LAK on r²SCAN geometries gives a Zn atom (bonded to 4 O at 1.92 to 2.12 Å) in amorphous InGaZnO₄ with a low mass density of 5.24 g cm⁻³ (undefected host, quenched structure no. 8) (remark: such values missed their lab check; a learned potential made the glass) a nuclear quadrupole coupling constant C_Q of ⁶⁷Zn of 37.3 MHz.